First-principles data

DFT (r2SCAN) gives substitutional B neighboring substitutional N (BC–NC) in diamond (C) (Cs-symmetric defect, net charge -1) a mean N–C distance (defect N to 2 C neighbours) of 1.451 Å, a d(B–N) at the defect of 1.517 Å and a total spin magnetic moment of 1 μ_B.